Calculations on Mg30FeAlO32 (space group P4/mmm) with r2SCAN+U yield a net magnetic moment μ of 0.05 Bohr magnetons per atom.
With r2SCAN+rVV10, we obtain for CdS2O3·2H2O (space group #14) a ⟨V_Bader⟩(Cd) of 16.0 Å^3, a ⟨V_Bader⟩(H) of 1.8 Å^3, a ⟨V_Bader⟩(S) of 16.4 Å^3 and a ⟨V_Bader⟩(O) of 16.0 Å^3.
With r2SCAN, we obtain for Y2IrGeSi (space group #12) a ⟨V_Bader⟩(Y) of 16.0 Å^3, a ⟨V_Bader⟩(Ir) of 24.8 Å^3, a ⟨V_Bader⟩(Ge) of 27.5 Å^3 and a ⟨V_Bader⟩(Si) of 15.6 Å^3.
Calculations on Pd5AlGe (space group #123) with r2SCAN yield a N(EF) of 0.26 per eV per atom.
With r2SCAN+rVV10, we obtain for Sn6As2Se3S (space group #12) an unscreened Drude plasma frequency ħω_p of 4.08 eV, an unscreened plasma energy (minimum over polarisation directions) of 3.49 eV, a lowest bulk plasmon energy of 15.89 eV, an absorptance averaged over the solar spectrum in the opaque limit of 39 %, a visible light transmittance of a 10 nm film of 8 % and a hyperbolic window width of 0.00 eV.
Calculations on Ni2Pt6Al (space group #136) with r2SCAN yield a μ_0M_s of 0.22 T and a spin polarization P at the Fermi energy of -29 %.
With r2SCAN, we obtain for LaNiPdGa2 (space group #129) a N(EF) of 0.63 per eV per atom.
With r2SCAN, we obtain for Zr5NbC6 (space group #12) an unscreened Drude plasma frequency ħω_p of 4.35 eV, an unscreened plasma energy (minimum over polarisation directions) of 4.24 eV, a lowest bulk plasmon energy of 16.31 eV, an absorptance averaged over the solar spectrum in the opaque limit of 55 %, a visible light transmittance of a 10 nm film of 32 % and a hyperbolic window width of 0.00 eV.
With r2SCAN+rVV10, we obtain for Ba3CuAg (space group C2/m) a cell volume per atom of 40.9 Å³/atom.
Calculations on Sr2MgRh3As4 (space group P-4m2) with r2SCAN yield a Sr 4d PDOS at EF (states/eV/Sr atom) of 0.27, a Rh 4d PDOS at EF (states/eV/Rh atom) of 0.74, an As 4s PDOS at EF (states/eV/As atom) of 0.056 and an As 4p PDOS at EF (states/eV/As atom) of 0.36.
With r2SCAN+rVV10, we obtain for C10H13NaO9 (space group #2) an elastic stiffness constant C24 of -0.5 GPa, an elastic stiffness constant C25 of -1.5 GPa, an elastic stiffness constant C26 of -8.5 GPa, an elastic stiffness constant C34 of 3.1 GPa, an elastic stiffness constant C35 of 4.7 GPa and an elastic stiffness constant C36 of -4.1 GPa.
With r2SCAN, we obtain for SrIrAs2 (space group #166) a per-atom electron population of the occupied Ir(5d) states of 8.1, a centre of gravity of the occupied Ir 5d states with respect to the Fermi energy of -2.83 eV, a per-atom electron population of the occupied As(4s) states of 1.7, a centre of gravity of the occupied As 4s states with respect to the Fermi energy of -11.30 eV, a per-atom electron population of the occupied As(4p) states of 3.8 and a centre of gravity of the occupied As 4p states with respect to the Fermi energy of -3.47 eV.